Simulation summary

crystal  space group  system  method  remark  result
Ga3In3SSe5  Cm  nanosheet, 1 layer  HSE06+D3  doubtful  EA 3.91 eV
Co5FePd2(11-20) slab  P3m1  3.8 Å film  PBEsol  -  net magnetization 1.62 Bohr magnetons per atom
AuFe4Ti  F-43m  -  TASK  doubtful  electronic density of states near the Fermi level (within about 0.4 eV) 0.614 states/eV per atom; spin polarization around the Fermi energy -59.50 %; maximum site-projected spin moment 2.612 Bohr magnetons
Al2Mg2Se3Te2  P-3m1  nanosheet, 1 layer  r2SCAN+D3(BJ)  -  hole effective mass mh* harmonically averaged over directions 0.560 mₑ
CHf3N4Zr2  I4mm  -  PBEsol  -  average volume per atom 11.7 A^3/atom
copper aluminate spinel  -  aluminum-site boron, 1 in 16  r2SCAN  -  electronic density of states near the Fermi level (within about 0.4 eV) 0.142 states/eV per atom; spin polarization around the Fermi energy -92.62 %; net spin magnetization integrated over the cell 8 Bohr magnetons; maximum site-projected spin moment 0.706 Bohr magnetons
Ge3SSe2  Amm2  -  r2SCAN+rVV10  -  a-axis lattice constant 3.722 angstrom; lattice parameter b 9.017 angstrom; c lattice constant 8.232 angstrom; density ρ 4.903 g/cc; average nearest-neighbor distance 2.496 angstrom; avg. distance from S to its 3 NNs 2.506 angstrom
MnFeNi2  R3m  -  HSE06  doubtful: the result may owe much to the strain of another method's geometry  net magnetization 1.97 Bohr magnetons per atom
ordered YAgTe0.25Se1.75  P3m1  -  r2SCAN  -  hole effective mass mh* harmonically averaged over directions 0.359 mₑ
Ti2ZnN  Cmcm  (001) surface, 4.1 Å film  PBEsol  -  vacuum work function 3.72 eV
AgPd2Y5  Fmmm  neutral missing silver atom, 32-atom cell  HSE06  -  electronic density of states near the Fermi level (within about 0.4 eV) 0.835 states/eV per atom
Al3Mn  P4_2/mnm  -  PET-OMat-S (machine-learned potential)  without LO-TO splitting  maximum zone-center phonon frequency (no LO-TO splitting) 426 cm-1
orthorhombic bismuth vanadate(010) slab  -  5.9 Å film  HSE06  -  average nearest-neighbor distance 1.791 angstrom; film thickness (nucleus to nucleus) 4.581 angstrom; minimum distance between any two atoms 1.626 angstrom
Fr3Lu2S6Y  C2/m  -  HISS  -  B0 48 GPa
Al4Cu2Ti3(001) slab  C2/m  13.5 Å film  optB88-vdW  -  vacuum work function 4.44 eV
AuGe2Zr  P4/nmm  -  PBEsol  -  a-axis lattice constant 3.897 angstrom; c lattice constant 9.304 angstrom; density ρ 10.19 g/cc; average nearest-neighbor distance 2.766 angstrom; minimum distance between any two atoms 2.748 angstrom